Calculated properties

Task: estimate the BEEF-vdW result for In$_3$GaAs$_3$Bi [P4/mmm].
Answer: density of states N(E) averaged over approximately E$_F$ ± 0.2 eV 0.581 states/eV per atom

Q: What does r2SCAN+D3(BJ) give for InTe-II (ε = +2% along [110], all other strain components zero)?
A: The density of states N(E) averaged over approximately E$_F$ ± 0.2 eV is 0.468 states/eV per atom, the average Fermi velocity is 9.642 10⁵ m/s, the elastic strain energy is 2.042 meV atom⁻¹ and the uniaxial tensile stress (negative in compression) is 1.322 GPa.

Q: What does optPBE-vdW give for CdSn$_4$Se$_5$ [I4/mmm]?
A: The density of states N(E) averaged over approximately E$_F$ ± 0.2 eV is 0.064 states/eV per atom.

Q: What does PBEsol+SOC give for Y$_3$Si$_2$C$_2$ [I4/mmm]?
A: The density of states N(E) averaged over approximately E$_F$ ± 0.2 eV is 0.584 states/eV per atom.

Task: estimate the r2SCAN+SOC result for ZrTaNb$_6$ [Amm2] (sheared by +1.2% between the [001] and [010] axes).
Answer: density of states N(E) averaged over approximately E$_F$ ± 0.2 eV 1.433 states/eV per atom

Q: What does MGGAC give for Zr$_2$TiSe$_3$Te$_3$ [P3m1] (P = 4.5 GPa)?
A: The density of states N(E) averaged over approximately E$_F$ ± 0.2 eV is 0.229 states/eV per atom.

Q: What does DFT (PBEsol) give for LaGa$_2$ [P6/mmm] (ε_[1-100] = -1%, uniaxial)?
A: The density of states N(E) averaged over approximately E$_F$ ± 0.2 eV is 0.583 states/eV per atom, the average Fermi velocity is 4.402 10⁵ m/s, the elastic strain energy is 1.095 meV atom⁻¹ and the uniaxial tensile stress (negative in compression) is -1.532 GPa.

Q: What does AM05 give for Mo$_3$PtB$_4$ [Pmmm]?
A: The density of states N(E) averaged over approximately E$_F$ ± 0.2 eV is 0.483 states/eV per atom.

Task: estimate the HISS+SOC result for HfPo [F-43m].
Answer: density of states N(E) averaged over approximately E$_F$ ± 0.2 eV 1.075 states/eV per atom

Q: What does HSE03 give for Ba2Ag4InSi3 [P-4m2]?
A: The density of states N(E) averaged over approximately E$_F$ ± 0.2 eV is 0.438 states/eV per atom.

Task: estimate the HISS result for TaV$_7$ [I4/mmm].
Answer: density of states N(E) averaged over approximately E$_F$ ± 0.2 eV 1.056 states/eV per atom

Q: What does optB88-vdW give for LaGa$_2$Si$_2$ [P-3m1]?
A: The density of states N(E) averaged over approximately E$_F$ ± 0.2 eV is 0.396 states/eV per atom.

Task: estimate the DFT (PBEsol) result for In$_3$Sb$_2$As [I4/mmm].
Answer: density of states N(E) averaged over approximately E$_F$ ± 0.2 eV 0.547 states/eV per atom

Q: What does DFT (PBEsol) give for Mg$_5$Zn [Amm2] (+3% (100) biaxial strain, out-of-plane dimension fixed)?
A: The density of states N(E) averaged over approximately E$_F$ ± 0.2 eV is 0.359 states/eV per atom, the elastic strain energy is 10.95 meV atom⁻¹ and the mean in-plane stress σ$_∥$ (positive = tensile) is 2.601 GPa.

Task: estimate the r2SCAN meta-GGA result for Sc$_4$Ir$_3$ [R-3m] (ε = +1% along [11-20], all other strain components zero).
Answer: density of states N(E) averaged over approximately E$_F$ ± 0.2 eV 0.590 states/eV per atom, elastic strain energy 1.242 meV atom⁻¹ and uniaxial tensile stress (negative in compression) 2.050 GPa

Q: What does r2SCAN meta-GGA give for Ti$_3$Al$_2$Cu [P-3m1]?
A: The density of states N(E) averaged over approximately E$_F$ ± 0.2 eV is 0.750 states/eV per atom.

Task: estimate the DFT (PBEsol) result for Hf3Zr3GaBi2 [P-62m] (+4.5% biaxial strain in the (11-20) plane, other dimensions held).
Answer: density of states N(E) averaged over approximately E$_F$ ± 0.2 eV 0.408 states/eV per atom, elastic strain energy 61.79 meV atom⁻¹ and mean in-plane stress σ$_∥$ (positive = tensile) 9.106 GPa

Task: estimate the rev-vdW-DF2 result for HfTaSnTe$_6$ [P3m1] (ε = +3% along [11-20], all other strain components zero).
Answer: density of states N(E) averaged over approximately E$_F$ ± 0.2 eV 0.574 states/eV per atom, elastic strain energy 5.659 meV atom⁻¹ and uniaxial tensile stress (negative in compression) 1.981 GPa

Q: What does DFT (PBEsol) give for LaPtAu$_2$ [C2/c] (ε = +2.4% along [100], all other strain components zero)?
A: The density of states N(E) averaged over approximately E$_F$ ± 0.2 eV is 0.441 states/eV per atom, the elastic strain energy is 5.348 meV atom⁻¹ and the uniaxial tensile stress (negative in compression) is 3.344 GPa.

Q: What does r2SCAN meta-GGA give for TaPtS$_3$Se [P3m1]?
A: The density of states N(E) averaged over approximately E$_F$ ± 0.2 eV is 0.338 states/eV per atom.

Task: estimate the r2SCAN+rVV10 result for a sheet of GeSeTe.
Answer: density of states N(E) averaged over approximately E$_F$ ± 0.2 eV 0.527 states/eV per atom

Task: estimate the r2SCAN meta-GGA result for ScTi4In5 [P4/mmm].
Answer: density of states N(E) averaged over approximately E$_F$ ± 0.2 eV 0.673 states/eV per atom, spin polarisation in the vicinity of the Fermi level -25.91 % and maximum local spin moment 0.389 μB

Q: What does DFT (PBEsol) give for V$_2$GaC [P6$_3$/mmc]?
A: The density of states N(E) averaged over approximately E$_F$ ± 0.2 eV is 0.564 states/eV per atom.

Task: estimate the optPBE-vdW result for W2Ru3Ni [Cm] (+2.4% biaxial strain in the (100) plane).
Answer: density of states N(E) averaged over approximately E$_F$ ± 0.2 eV 1.141 states/eV per atom, elastic strain energy 19.93 meV atom⁻¹ and mean in-plane stress σ$_∥$ (positive = tensile) 9.254 GPa